Computed values

Crystal & Case & Functional & Remark & Ground-state IAO charge of C [e] \\
\hline
model 3 of a 4H-SiC slab with SiO$_{2}$-covered polar surfaces & C atom (bonded to 1 O at 1.48 Å and 3 Si at 1.89 to 1.91 Å; 3.2 Å from the defect's centre; 0.8 Å into the 4H-SiC from the interface at the C face (000-1) of 4H-SiC) at a C dangling bond (backed by three Si) with added F (charge 0; at the interface at the C face (000-1) of 4H-SiC) in a stack & HSE06 hybrid DFT & one small model of the interface & -0.56 \\